Calculated properties

[PBEsol ΔSCF on r2SCAN+rVV10 geometries] adsorbate-free Ir(111), surface Ir atom (bonded to H and 9 Ir; level with the adsorbate-free surface's top heavy atom; one of 3 alike) beside the adsorbed product of the step OMe* → H2C=O* + H* (earlier: OMe is adsorbed alone), adsorption density 0.98 nm⁻² (remark: the product may have lower forms): Ir 4f7/2 binding energy (referenced to the Fermi level, calibrated to one measured line) = 60.36 eV, Ir 4f7/2 chemical shift referenced to the substrate's own Ir 4f7/2 line = -0.44 eV
[PBEsol on HSE06 geometries] 4H-CSi (P6₃mc, no. 186), antisite C on the Si sublattice next to Cl incorporated on the C sublattice (C_Si–Cl_C), 4H polytype, charge +2, spin 1/2, on the hexagonal site of Si and the quasi-cubic site of C, about Cs symmetry, nucleus: Si with 4 C at 1.90 to 1.98 Å, 3.2 Å from the atom with the most spin (remark: the isotropic part lacks core polarization): Fermi-contact hyperfine coupling a for silicon-29 = -124 MHz, ²⁹Si dipolar hyperfine coupling T (A∥ = a_iso + 2T) = -5.36 MHz
[r2SCAN + harmonic transition-state theory] a Ge dangling bond (backed by two Ge and one Si) near the interface of SiO2 on relaxed Si0.25Ge0.75(001), 0.5 Å into the Si0.25Ge0.75 from interface 2, total charge -1, reaction: Ge-H + H in a bond of the channel → bare Ge + H2 (remark: one path at one site in one model; the bonds that change differ from those named; the products have a lower arrangement; only H's modes are counted, with one too many at the saddle; no tunnelling; the same calculation in HSE06 missed its lab check): reverse H/D kinetic isotope effect at 125 °C = 1.6, reverse H/D kinetic isotope effect at 400 °C = 1.4
[harmonic transition-state theory on r2SCAN+rVV10//rev-vdW-DF2] the reaction H2* → 2 H* on Si-terminated tetragonal WSi2(112) precovered with 9.6 H per nm², 1.24 nm² cell (remark: the same calculation in rev-vdW-DF2 missed its lab check on clean surfaces' barriers): log10(k_f/s⁻¹) at 200 °C = -5.1, log10(k_f/s⁻¹) at 300 °C = -2.7, log10(k_f/s⁻¹) at 400 °C = -0.9, log10 of the probability of reaction per impinging gas molecule at 300 °C, provided the layer does not block it = -13.7